Computed values

- Ga3AlAs4(010) slab (space group No. 8), film thickness 10.2 Å: DFT (PBEsol) ionization potential (IP) 5.22 eV
- K4NaCl5 (space group I4/m), (001) surface, 12.3 Å film: DFT (PBEsol) ionization potential (IP) 6.27 eV